First-principles data

Calculations on Be3CdZn2Te6 (#156) with PET-OMat-S (machine-learned potential) yield a formation enthalpy of -0.36 eV per atom.